Computed values

* amorphous-phase InGaZnO₄, Zn atom (with a share of the trapped electrons; neighbours O at 1.99, 1.99 and 2.19 Å; nearest metal In at 2.55 Å; 1.61 Å from the defect) at an O vacancy holding one H (charge -1; as H on metal; the missing O was bonded to 3 In and 1 Zn; nearest metals Zn at 1.6 Å, In at 1.9 Å, In at 2.4 Å, In at 2.4 Å and Ga at 3.5 Å): r²SCAN (remark: a learned potential made the glass; metals trap two of the electrons, and in HSE06 such forms are almost never as stable as charge +1) gain of s electrons in the atom's sphere (relative to the same atom without the defect) 0.08
* amorphous indium gallium zinc oxide with an atomic ratio of In:Ga:Zn = 1:3:2, In atom (with a share of the trapped electrons; neighbours O at 2.08, 2.19 and 2.37 Å; nearest metal Ga at 2.71 Å; 2.96 Å from the defect) at an O vacancy holding one H (charge -1; as H on metal; the missing O was bonded to 1 In and 2 Ga; nearest metals Ga at 1.8 Å, Ga at 2.0 Å, Ga at 2.8 Å, In at 3.0 Å and Zn at 3.3 Å): r²SCAN (remark: a learned potential made the glass; metals trap two of the electrons, and in HSE06 such forms are almost never as stable as charge +1; includes a lasting rearrangement of the glass) gain of s electrons in the atom's sphere (relative to the same atom without the defect) 0.28
* amorphous indium gallium zinc oxide with an atomic ratio of In:Ga:Zn = 1:1:4, In atom (with a share of the trapped electrons; neighbours O at 2.13, 2.13 and 2.14 Å; nearest metal In at 2.76 Å; 3.46 Å from the defect) at interstitial H (charge -1; as a hydroxyl; nearest metals Zn at 2.4 Å, Zn at 2.4 Å, Ga at 3.1 Å, In at 3.4 Å and Ga at 3.4 Å): r²SCAN (remark: a learned potential made the glass; metals trap two of the electrons, and in HSE06 such forms are almost never as stable as charge +1) gain of s electrons in the atom's sphere (relative to the same atom without the defect) 0.14
* amorphous indium gallium zinc oxide with an atomic ratio of In:Ga:Zn = 4:2:3, In atom (with a share of the trapped electrons; neighbours O at 2.08, 2.19, 2.20 and 2.34 Å; nearest metal In at 2.81 Å; 2.25 Å from the defect) at an O vacancy (charge 0; the missing O was bonded to 4 In; nearest metals In at 2.2 Å, In at 2.2 Å, In at 2.4 Å, In at 2.4 Å and In at 3.1 Å): r²SCAN (remark: a learned potential made the glass) gain of s electrons in the atom's sphere (relative to the same atom without the defect) 0.12